Computed values

Crystal; Symmetry; Case; Method; Result
GaInMn₆C₂; Fm3̄m; neutral In vacancy, cell size N_atoms = 40; GGA-PBEsol; "density of states within about 0.4 eV of the Fermi level 0.898 states/eV per atom; spin polarisation near the Fermi level -26.86 %; net spin moment of the cell 38.66 μB; largest spin moment on one atom 1.781 μB"
InScY₂N₄; R3̄m; (112̄0)-oriented surface, 8.4 Å thick; GGA-PBE; ionization energy 3.34 eV